In3AlAs3Sb (Pmm2), at 1.5 GPa by N12-SX → computed E$_{g}$ 0.7 eV
Al$_{5}$N$_{4}$Sb (No. 160) by PBEsol → formation energy per atom -1.0 eV per atom
Mo$_{2}$RhCu (No. 47), same cell size and shape as Mo$_{2}$RhPt by r2SCAN → bulk resistivity at room temperature 21 μΩ cm
HfZrAu2 (P4mm) by MACE-MPA-0 (machine-learned potential) (remark: without LO-TO splitting) → highest phonon wavenumber at q = 0 (without LO–TO splitting) 192 1/cm
ZnSe by r2SCAN → unit cell dimension a 5.665 Å, density 5.274 g/cm³, nearest-neighbor distance averaged over all atoms 2.453 Å, avg. distance from Zn to its 4 NNs 2.453 Å; vs experiment: a = 5.668 Å (cubic, 300 K), density = 5.26 g/cm³ (cubic)
AgZnPO$_{4}$ (No. 82) by PBEsol → static dielectric constant ε$_{0}$ 7
InGaAl3P5 (R3m) by r2SCAN → electron effective mass 0.36 m0
ZnGePAs (No. 160) by PET-OMat-S (machine-learned potential) → stiffness matrix element C44 27.98 GPa, polycrystalline Poisson's ratio ν (Hill average) 0.259, speed of sound (longitudinal, polycrystalline) 4.793 km s⁻¹, polycrystalline transverse sound velocity 2.733 km s⁻¹, elastic Debye temperature θ$_{D}$ 321.9 K
BeHg$_{3}$Te$_{4}$ (No. 215) by HSE06 → volume 32 Å3/atom
LuGdO4 (Cm) by PBEsol → formation energy per atom -3.0 eV per atom
AgCuIn$_{2}$Se$_{3}$S (No. 1) by r2SCAN → density 5.489 g/cm³, nearest-neighbor distance averaged over all atoms 2.428 Å, unit cell dimension a 5.866 Å, lattice parameter b 5.885 Å, c lattice constant 7.173 Å, avg. distance from Se to its 4 NNs 2.580 Å
Ta2NbS6 (Cm) by PBEsol+DMFT → maximum long-time d-shell magnetic moment in the paramagnetic phase 0.282 μB, max. instantaneous d moment 1.698 μB, quasiparticle mass renormalisation 1.076